PBE+D3 gives monoclinic K6BiSbS8 (Cm) (remark: doubtful) a heat of formation of -0.94 eV per atom.

PBE+D3(BJ) predicts that a freestanding sheet of bismuth trisulfide (Bi2S3) has an electron affinity χ of 4.48 eV.

HSE06 hybrid DFT predicts that WMoSe3Te (P3m1) has a calculated max. energy gap near E_F of 1.004 eV and a calculated highest occupied to lowest unoccupied eigenvalue gap of 1.004 eV.

MACE-MPA-0 (machine-learned potential) gives the (11-20) surface of AgCuAl2 (R3m) (5.8 Å film) an E_surf of 0.93 J/m^2.

GGA-PBEsol gives monoclinic Mg2SnGeO6 (Cm) a mean atomic volume of 11.9 A^3/atom.

GGA-PBE gives a (010) slab of orthorhombic CoAuSi2 (Pmn21) (16.4 Å film) an E_surf of 1.15 J/m^2.

MACE-MPA-0+D3(BJ) (machine-learned potential) predicts that YScTa2O8 (P2) has a transverse elastic wave velocity in the polycrystal of 2.239 km s⁻¹ and a Debye temperature Θ_D from the average sound velocity of 325.7 K.

PET-MAD-S 1.6 (machine-learned potential) predicts that cubic CsScBr3 (Pm-3m) has a modulus of rigidity (Hill average) of 16.32 GPa, a Hill-averaged Young's modulus of 41.46 GPa, an elastic stiffness constant C11 of 60.24 GPa, an elastic stiffness constant C12 of 14.91 GPa and an elastic stiffness constant C44 of 13.07 GPa.

GGA-PBEsol predicts that hexagonal TiMoCo6 (P-6m2) has an average DOS within approximately ±0.4 eV of the Fermi level of 1.110 states/eV per atom.

GGA-PBEsol predicts that P substituting for Si (site 1 of 12) in SnGe3Si12 (Cm) (1 in 36) has a lattice parameter a of 16.88 Å, a lattice constant b of 3.943 Å, a lattice parameter c of 12.97 Å, an average distance from the dopant site to its 4 nearest neighbors of 2.343 Å and a lattice volume change on a per-atom basis of -0.608 %.

GGA-PBE gives a Ti dopant on an Y site (Ti_Y) in rhombohedral sodium yttrium tetrafluoride (NaYF4) (R-3m) (1 in 4) (remark: doubtful) a lattice parameter c of 18.95 Å and a lattice volume change on a per-atom basis of -4.038 %.

HSE06@PBE gives a (100) surface slab of ordered Mg0.5Zn0.5F2 (about 13 Å thick ({110} on the underlying tetragonal axes), with Cl for the outermost F) an electron affinity χ of 5.08 eV.

optB88-vdW gives monoclinic HfZrSe2Te2 (Pm) a mean atomic volume of 28.8 A^3/atom.

GGA-PBEsol gives a (11-20) slab of rhombohedral sodium bismuth disulfide (NaBiS2) (R-3m) (12.0 Å film) a mean nearest-neighbour distance of 2.661 Å, a film thickness (nucleus to nucleus) of 9.994 Å and a shortest nearest-neighbor distance of 2.575 Å.

GGA-PBEsol gives a (010) slab of monoclinic In3Al2As4Sb (Cm) (6.4 Å film) an electron affinity χ of 4.79 eV.

PET-OMAD-S (machine-learned potential) predicts that Al5AsSb4 (Cm) has a mean atomic volume of 27.8 A^3/atom.